formula & symmetry & method & result \\
\hline
trigonal InAl6BN8 & No. 156 & SCAN & electron effective mass 0.60 m_e \\
orthorhombic titanium vanadium tantalum germanide TiV2Ta3Ge3 & No. 38 & DFT (PBEsol) & magnetic moment 0.25 μB/atom \\